Simulation summary

| formula | case | functional | remark | result |
|---|---|---|---|---|
| isolated system of one neutral titanium atom and one neutral lutetium atom | lowest-energy state found, with respect to the isolated atoms | scalar-relativistic LDA | not checked against measurements | potential energy of interaction with the atoms 0.7 Å apart 604.0 eV; potential energy of interaction with the atoms 0.8 Å apart 348.9 eV; potential energy of interaction with the atoms 0.9 Å apart 204.9 eV; potential energy of interaction with the atoms 1 Å apart 123.5 eV; potential energy of interaction with the atoms 1.1 Å apart 75.89 eV; potential energy of interaction with the atoms 1.2 Å apart 46.92 eV |
| isolated system of one neutral sulfur atom and one neutral manganese atom | lowest-energy state found, with respect to the isolated atoms | scalar-relativistic MP2 | not checked against measurements | potential energy of interaction with the atoms 1.8 Å apart -1.626 eV |
| isolated system of one neutral zinc atom and one neutral yttrium atom | lowest-energy state found, with respect to the isolated atoms | scalar-relativistic r2SCAN | not checked against measurements | potential energy of interaction with the atoms 0.6 Å apart 1041.2 eV; potential energy of interaction with the atoms 0.7 Å apart 569.5 eV; potential energy of interaction with the atoms 0.8 Å apart 329.0 eV; potential energy of interaction with the atoms 0.9 Å apart 201.0 eV; potential energy of interaction with the atoms 1 Å apart 127.9 eV; potential energy of interaction with the atoms 1.1 Å apart 83.34 eV |
| isolated system of one neutral titanium atom and one neutral bromine atom | lowest-energy state found, with respect to the isolated atoms | scalar-relativistic r2SCAN | not checked against measurements; r2SCAN's free Ti atom has a configuration that isn't the lowest in CCSD(T) | potential energy of interaction with the atoms 0.9 Å apart 187.5 eV; potential energy of interaction with the atoms 1 Å apart 120.1 eV; potential energy of interaction with the atoms 1.1 Å apart 77.96 eV; potential energy of interaction with the atoms 1.2 Å apart 51.35 eV; potential energy of interaction with the atoms 1.3 Å apart 33.38 eV; potential energy of interaction with the atoms 1.4 Å apart 20.97 eV |
| isolated system of one neutral chromium atom and one neutral germanium atom | lowest-energy state found, with respect to the isolated atoms | scalar-relativistic ωB97M-V | not checked against measurements | potential energy of interaction with the atoms 0.6 Å apart 680.1 eV; potential energy of interaction with the atoms 0.7 Å apart 404.8 eV; potential energy of interaction with the atoms 0.8 Å apart 252.8 eV; potential energy of interaction with the atoms 0.9 Å apart 159.4 eV; potential energy of interaction with the atoms 1 Å apart 100.7 eV; potential energy of interaction with the atoms 1.1 Å apart 64.13 eV |
| isolated system of one neutral sodium atom and one neutral manganese atom | lowest-energy state found, with respect to the isolated atoms | scalar-relativistic LDA | not checked against measurements | potential energy of interaction with the atoms 1 Å apart 52.30 eV; potential energy of interaction with the atoms 1.1 Å apart 33.75 eV; potential energy of interaction with the atoms 1.2 Å apart 21.93 eV; potential energy of interaction with the atoms 1.3 Å apart 14.40 eV; potential energy of interaction with the atoms 1.4 Å apart 9.592 eV; potential energy of interaction with the atoms 1.5 Å apart 6.442 eV |
| isolated system of one neutral rubidium atom and one neutral rhenium atom | lowest-energy state found, with respect to the isolated atoms | scalar-relativistic ωB97M-V | not checked against measurements; lacks spin-orbit coupling, which matters here | potential energy of interaction with the atoms 3 Å apart 0.011 eV |
| an isolated pair of neutral Rb and Pt atoms | lowest electronic state found, relative to the separate atoms | scalar-relativistic r2SCAN | not checked against measurements; lacks spin-orbit coupling, which matters here | potential energy of interaction with the atoms 1.8 Å apart 3.398 eV; potential energy of interaction with the atoms 2 Å apart -0.285 eV; potential energy of interaction with the atoms 2.2 Å apart -1.616 eV |
| isolated system of one neutral beryllium atom and one neutral strontium atom | lowest-energy state found, with respect to the isolated atoms | scalar-relativistic ωB97M-V | not checked against measurements | potential energy of interaction with the atoms 1.4 Å apart 10.90 eV; potential energy of interaction with the atoms 1.5 Å apart 8.418 eV; potential energy of interaction with the atoms 1.6 Å apart 6.711 eV; potential energy of interaction with the atoms 1.8 Å apart 4.495 eV; potential energy of interaction with the atoms 2 Å apart 3.131 eV; potential energy of interaction with the atoms 2.2 Å apart 2.195 eV |
| isolated system of one neutral chromium atom and one neutral palladium atom | lowest-energy state found, with respect to the isolated atoms | scalar-relativistic ωB97M-V | not checked against measurements | potential energy of interaction with the atoms 0.25 Å apart 11226.0 eV; potential energy of interaction with the atoms 0.3 Å apart 7267.5 eV; potential energy of interaction with the atoms 0.35 Å apart 4878.0 eV; potential energy of interaction with the atoms 0.4 Å apart 3403.7 eV; potential energy of interaction with the atoms 0.45 Å apart 2441.5 eV; potential energy of interaction with the atoms 0.5 Å apart 1798.7 eV |
| isolated system of one neutral phosphorus atom and one neutral platinum atom | lowest-energy state found, with respect to the isolated atoms | scalar-relativistic PBE0 | not checked against measurements; lacks spin-orbit coupling, which matters here | potential energy of interaction with the atoms 1.6 Å apart 1.826 eV; potential energy of interaction with the atoms 1.8 Å apart -2.722 eV; potential energy of interaction with the atoms 2 Å apart -3.796 eV |
| isolated system of one neutral beryllium atom and one neutral zinc atom | lowest-energy state found, with respect to the isolated atoms | scalar-relativistic LDA | not checked against measurements | potential energy of interaction with the atoms 1.4 Å apart 5.579 eV; potential energy of interaction with the atoms 1.5 Å apart 3.885 eV; potential energy of interaction with the atoms 1.6 Å apart 2.718 eV; potential energy of interaction with the atoms 1.8 Å apart 1.052 eV; potential energy of interaction with the atoms 2 Å apart 0.213 eV; potential energy of interaction with the atoms 2.2 Å apart -0.167 eV |
| isolated system of one neutral arsenic atom and one neutral niobium atom | lowest-energy state found, with respect to the isolated atoms | scalar-relativistic PBE0 | not checked against measurements | potential energy of interaction with the atoms 1.3 Å apart 43.36 eV; potential energy of interaction with the atoms 1.4 Å apart 27.26 eV; potential energy of interaction with the atoms 1.5 Å apart 16.72 eV; potential energy of interaction with the atoms 1.6 Å apart 9.539 eV; potential energy of interaction with the atoms 1.8 Å apart 1.181 eV; potential energy of interaction with the atoms 2 Å apart -2.137 eV |
| an isolated pair of neutral Mg and Ge atoms | lowest electronic state found, relative to the separate atoms | scalar-relativistic ωB97M-V | not checked against measurements | potential energy of interaction with the atoms 0.5 Å apart 768.5 eV; potential energy of interaction with the atoms 0.6 Å apart 454.0 eV; potential energy of interaction with the atoms 0.7 Å apart 270.6 eV; potential energy of interaction with the atoms 0.8 Å apart 161.0 eV; potential energy of interaction with the atoms 0.9 Å apart 98.99 eV; potential energy of interaction with the atoms 1 Å apart 63.53 eV |
| free pair of neutral strontium atoms | lowest-energy state found, with respect to the isolated atoms | scalar-relativistic Hartree-Fock | not checked against measurements | potential energy of interaction with the atoms 0.7 Å apart 730.6 eV; potential energy of interaction with the atoms 0.8 Å apart 467.9 eV; potential energy of interaction with the atoms 0.9 Å apart 313.0 eV; potential energy of interaction with the atoms 1 Å apart 214.4 eV; potential energy of interaction with the atoms 1.1 Å apart 149.7 eV; potential energy of interaction with the atoms 1.2 Å apart 105.7 eV |
| an isolated pair of neutral V and Pd atoms | lowest electronic state found, relative to the separate atoms | scalar-relativistic Hartree-Fock | not checked against measurements | potential energy of interaction with the atoms 0.6 Å apart 992.9 eV; potential energy of interaction with the atoms 0.7 Å apart 548.8 eV; potential energy of interaction with the atoms 0.8 Å apart 314.9 eV; potential energy of interaction with the atoms 0.9 Å apart 188.7 eV; potential energy of interaction with the atoms 1 Å apart 116.9 eV; potential energy of interaction with the atoms 1.1 Å apart 73.35 eV |
| isolated system of one neutral nickel atom and one neutral zirconium atom | lowest-energy state found, with respect to the isolated atoms | scalar-relativistic ωB97M-V | not checked against measurements | potential energy of interaction with the atoms 0.25 Å apart 11327.6 eV; potential energy of interaction with the atoms 0.3 Å apart 7328.1 eV; potential energy of interaction with the atoms 0.35 Å apart 4888.7 eV; potential energy of interaction with the atoms 0.4 Å apart 3408.8 eV; potential energy of interaction with the atoms 0.45 Å apart 2431.9 eV; potential energy of interaction with the atoms 0.5 Å apart 1772.9 eV |
| isolated system of one neutral bromine atom and one neutral hafnium atom | lowest-energy state found, with respect to the isolated atoms | scalar-relativistic PBE0 | not checked against measurements; lacks spin-orbit coupling, which matters here | potential energy of interaction with the atoms 1.8 Å apart 2.762 eV; potential energy of interaction with the atoms 2 Å apart -1.962 eV; potential energy of interaction with the atoms 2.2 Å apart -3.853 eV |
| isolated system of one neutral phosphorus atom and one neutral sulfur atom | lowest-energy state found, with respect to the isolated atoms | scalar-relativistic MP2 | not checked against measurements | potential energy of interaction with the atoms 0.9 Å apart 100.6 eV; potential energy of interaction with the atoms 1 Å apart 66.72 eV; potential energy of interaction with the atoms 1.1 Å apart 41.99 eV; potential energy of interaction with the atoms 1.2 Å apart 24.58 eV; potential energy of interaction with the atoms 1.3 Å apart 12.92 eV; potential energy of interaction with the atoms 1.4 Å apart 5.420 eV |
| isolated system of one neutral arsenic atom and one neutral iodine atom | lowest-energy state found, with respect to the isolated atoms | scalar-relativistic PBE0 | not checked against measurements | potential energy of interaction with the atoms 0.3 Å apart 10335.5 eV; potential energy of interaction with the atoms 0.35 Å apart 7012.9 eV; potential energy of interaction with the atoms 0.4 Å apart 4924.4 eV; potential energy of interaction with the atoms 0.45 Å apart 3465.3 eV; potential energy of interaction with the atoms 0.5 Å apart 2509.3 eV; potential energy of interaction with the atoms 0.6 Å apart 1422.1 eV |
| an isolated pair of neutral Ni and Ba atoms | lowest electronic state found, relative to the separate atoms | scalar-relativistic Hartree-Fock | not checked against measurements | potential energy of interaction with the atoms 1.3 Å apart 40.53 eV; potential energy of interaction with the atoms 1.4 Å apart 27.00 eV; potential energy of interaction with the atoms 1.5 Å apart 18.42 eV; potential energy of interaction with the atoms 1.6 Å apart 13.01 eV; potential energy of interaction with the atoms 1.8 Å apart 7.662 eV; potential energy of interaction with the atoms 2 Å apart 5.249 eV |
| isolated system of one neutral boron atom and one neutral palladium atom | lowest-energy state found, with respect to the isolated atoms | scalar-relativistic Hartree-Fock | not checked against measurements | potential energy of interaction with the atoms 1.5 Å apart -0.140 eV |
| isolated system of one neutral rubidium atom and one neutral mercury atom | lowest-energy state found, with respect to the isolated atoms | scalar-relativistic LDA | not checked against measurements | potential energy of interaction with the atoms 1.4 Å apart 49.13 eV; potential energy of interaction with the atoms 1.5 Å apart 33.76 eV; potential energy of interaction with the atoms 1.6 Å apart 23.48 eV; potential energy of interaction with the atoms 1.8 Å apart 11.80 eV; potential energy of interaction with the atoms 2 Å apart 6.201 eV; potential energy of interaction with the atoms 2.2 Å apart 3.334 eV |
| isolated system of one neutral helium atom and one neutral palladium atom | lowest-energy state found, with respect to the isolated atoms | scalar-relativistic CCSD(T) | not checked against measurements | potential energy of interaction with the atoms 1.3 Å apart 2.781 eV; potential energy of interaction with the atoms 1.4 Å apart 1.548 eV; potential energy of interaction with the atoms 1.5 Å apart 0.844 eV; potential energy of interaction with the atoms 1.6 Å apart 0.454 eV; potential energy of interaction with the atoms 1.8 Å apart 0.135 eV; potential energy of interaction with the atoms 2 Å apart 0.052 eV |
| an isolated pair of neutral Sb and Te atoms | lowest electronic state found, relative to the separate atoms | scalar-relativistic ωB97M-V | not checked against measurements | potential energy of interaction with the atoms 1.4 Å apart 58.56 eV; potential energy of interaction with the atoms 1.5 Å apart 39.25 eV; potential energy of interaction with the atoms 1.6 Å apart 25.89 eV; potential energy of interaction with the atoms 1.8 Å apart 9.948 eV; potential energy of interaction with the atoms 2 Å apart 2.248 eV; potential energy of interaction with the atoms 2.2 Å apart -1.150 eV |
| isolated system of one neutral potassium atom and one neutral rhodium atom | lowest-energy state found, with respect to the isolated atoms | scalar-relativistic PBE0 | not checked against measurements | potential energy of interaction with the atoms 2 Å apart 0.050 eV; potential energy of interaction with the atoms 2.2 Å apart -0.456 eV |
| isolated system of one neutral beryllium atom and one neutral platinum atom | lowest-energy state found, with respect to the isolated atoms | scalar-relativistic PBE0 | not checked against measurements; lacks spin-orbit coupling, which matters here | potential energy of interaction with the atoms 0.7 Å apart 165.3 eV; potential energy of interaction with the atoms 0.8 Å apart 99.26 eV; potential energy of interaction with the atoms 0.9 Å apart 60.11 eV; potential energy of interaction with the atoms 1 Å apart 35.61 eV; potential energy of interaction with the atoms 1.1 Å apart 20.44 eV; potential energy of interaction with the atoms 1.2 Å apart 11.02 eV |
| isolated system of one neutral magnesium atom and one neutral cobalt atom | lowest-energy state found, with respect to the isolated atoms | scalar-relativistic r2SCAN | not checked against measurements | potential energy of interaction with the atoms 0.15 Å apart 10954.0 eV; potential energy of interaction with the atoms 0.2 Å apart 6248.4 eV; potential energy of interaction with the atoms 0.25 Å apart 3966.8 eV; potential energy of interaction with the atoms 0.3 Å apart 2642.9 eV; potential energy of interaction with the atoms 0.35 Å apart 1775.5 eV; potential energy of interaction with the atoms 0.4 Å apart 1227.8 eV |
| an isolated pair of neutral Li and Pb atoms | lowest electronic state found, relative to the separate atoms | scalar-relativistic LDA | not checked against measurements; lacks spin-orbit coupling, which matters here | potential energy of interaction with the atoms 0.7 Å apart 154.7 eV; potential energy of interaction with the atoms 0.8 Å apart 97.62 eV; potential energy of interaction with the atoms 0.9 Å apart 62.36 eV; potential energy of interaction with the atoms 1 Å apart 40.46 eV; potential energy of interaction with the atoms 1.1 Å apart 26.68 eV; potential energy of interaction with the atoms 1.2 Å apart 17.83 eV |
| an isolated pair of neutral Rh and Pt atoms | lowest electronic state found, relative to the separate atoms | scalar-relativistic MP2 | not checked against measurements | potential energy of interaction with the atoms 0.4 Å apart 7901.4 eV; potential energy of interaction with the atoms 1 Å apart 254.0 eV |
| isolated system of one neutral zirconium atom and one neutral thallium atom | lowest-energy state found, with respect to the isolated atoms | scalar-relativistic PBE0 | not checked against measurements; lacks spin-orbit coupling, which matters here | potential energy of interaction with the atoms 1.8 Å apart 11.37 eV; potential energy of interaction with the atoms 2 Å apart 4.631 eV; potential energy of interaction with the atoms 2.2 Å apart 1.113 eV; potential energy of interaction with the atoms 2.4 Å apart -0.613 eV; potential energy of interaction with the atoms 2.6 Å apart -1.321 eV |
| isolated system of one neutral cobalt atom and one neutral rubidium atom | lowest-energy state found, with respect to the isolated atoms | scalar-relativistic r2SCAN | not checked against measurements | potential energy of interaction with the atoms 0.6 Å apart 905.2 eV; potential energy of interaction with the atoms 0.7 Å apart 528.4 eV; potential energy of interaction with the atoms 0.8 Å apart 299.9 eV |